Computed values

crystal; space group; case; method; remark; result
TaWMo2 intermetallic; Fm-3m; (110) facet, 4.5 Å slab; PBE; -; density of states within about 0.2 eV of the Fermi level 0.886 states/eV per atom
ordered In0.125Ga0.875Se; -; sheet; PBEsol; -; electron affinity 3.95 eV
ordered In0.375Al0.375Ga0.25As; Pm; -; r²SCAN; -; hole mass (harmonic mean over directions) 0.171 m_e
hexagonal ReB2; -; aluminum atom occupying a boron lattice site, sublattice concentration 1/16; LDA; -; density of states within about 0.4 eV of the Fermi level 0.230 states/eV per atom
ordered Mg0.5Cd0.5Te0.5Se0.5; I212121; -; RPBE; -; theoretical band gap 1.51 eV
lanthanum yttrium aluminum oxide LaYAl2O6; R32; barium atom occupying a lanthanum lattice site, sublattice concentration 1/4; PBE; doubtful; "net spin moment of the cell 0.121 μB; largest spin moment on one atom 0.010 μB"
α-Hf; -; neutral hydrogen interstitial defect, 36 atoms per supercell, pure elements as reference; r²SCAN; doubtful: it includes the strain energy of another functional's geometry; formation energy -0.37 eV
ordered Hf0.5Ti0.5Se2; C2/m; sheet, thickness of 2 layers; r2SCAN+D3(BJ); -; ionization potential 5.57 eV
RuCoPtNi intermetallic; P4mm; -; PBEsol; -; formation energy 0.03 eV/atom
hafnium nickel silicide Hf3NiSi4; Pm; -; PET-OMat-S (machine-learned potential); -; volume 16.3 Å³/atom
ZrSiO4; Imm2; antimony atom occupying a zirconium lattice site, with 25% antimony and -1.5% equibiaxial strain parallel to (110) in the ordered crystal's frame; PBEsol; -; "lattice constant a 5.742 Å; lattice constant b 5.874 Å; lattice constant c 8.120 Å; mean distance from the doped site to its 4 nearest neighbours 1.965 Å; change in volume per atom -1.207 %"
ordered YSc0.5Al0.5N2; P2/m; neutral yttrium monovacancy (site 1 of 2), 32 atoms per supercell, pure elements as reference; PBEsol; -; formation energy 8.03 eV
SrCaGe; Pnma; (001) surface, 18.4 Å film; SevenNet-l3i5 (machine-learned potential); -; surface energy 0.38 J/m2
Zn2Cd3In3 intermetallic; P1; -; PBEsol; -; theoretical band gap 0.00 eV
CaAu2Cd intermetallic; -; (110) film, approx. thickness 7 Å, Ag instead of the outermost Ca; optB86b-vdW; doubtful; density of states within about 0.2 eV of the Fermi level 0.431 states/eV per atom
niobium germanide NbGe2; P3212; neutral niobium monovacancy, 27-atom cell, Nb-rich growth conditions; vdW-DF-cx; doubtful: it includes the strain energy of another functional's geometry; formation energy 2.74 eV
clausthalite (PbSe); -; (110) facet, 8.8 Å slab; revTPSS; -; ionization potential 4.72 eV
ordered In0.2Ga0.8As; R3m; mercury atom occupying a gallium lattice site (site 1 of 4), sublattice concentration 1/16; PBEsol; -; "lattice constant a 4.066 Å; lattice constant c 50.15 Å; mean distance from the doped site to its 4 nearest neighbours 2.583 Å; change in volume per atom 0.710 %"
ordered Hf0.5Zr0.5O2; I-4m2; tantalum atom occupying a hafnium lattice site, sublattice concentration 1/5; r²SCAN; doubtful: it includes the strain energy of another functional's geometry; substitution energy 3.57 eV
KHS; P21/m; -; PBEsol; -; volume 22.1 Å³/atom
titanium niobium silicide TiNbSi4; Amm2; -; PBE; -; formation energy -0.49 eV/atom
GaAlNAs; P3m1; magnesium atom occupying a gallium lattice site (3-fold site), 25% Mg-doped; PBE; doubtful; density of states within about 0.4 eV of the Fermi level 0.175 states/eV per atom
La3Co4Sn13; Pm-3n; Al substituting for Sn (12-fold site), 1 in 26; r²SCAN; -; density of states within about 0.4 eV of the Fermi level 0.378 states/eV per atom
Ga2Al3P2As3; Cm; -; LDA; -; theoretical band gap 1.40 eV
cobalt copper silicide CoCuSi2; Pmn21; (010) facet, 10.4 Å slab; LDA; doubtful: it includes the strain energy of another functional's geometry; surface energy 2.30 J/m2
hafnium zirconium chromium nitride HfZrCrN3; P3m1; aluminum atom occupying a chromium lattice site, sublattice concentration 1/6; r2SCAN+rVV10; -; "density of states within about 0.4 eV of the Fermi level 0.262 states/eV per atom; spin polarisation near the Fermi level -2.83 %; largest spin moment on one atom 2.170 μB"
TaAsO5; P4/nmm; neutral tantalum monovacancy, 28 atoms per supercell, pure elements as reference; MACE-MPA-0 (machine-learned potential); -; formation energy 18.18 eV
ordered Ga0.5Al0.5(10-10) slab; R-3m; 10.1 Å slab; PBE+D3; -; work function 4.11 eV
α-cristobalite GeO2; P41212; (001) surface, 7.2 Å film; PBEsol; -; ionization potential 8.06 eV
ordered Ga0.6Al0.4Sb; -; (11-20) film, parent-cubic {110} orientation, with a thickness of about 9 Å; HSE06@PBE; -; ionization potential 4.94 eV
cesium oxide Cs2O; Pnnm; (001) facet, 8.4 Å slab; PBEsol; -; surface energy 0.23 J/m2
ordered Al0.75In0.25; R-3m; tin atom occupying an indium lattice site, -1.5% equibiaxial strain parallel to (111), Sn doping level 11.1%; LDA; -; density of states within about 0.4 eV of the Fermi level 0.433 states/eV per atom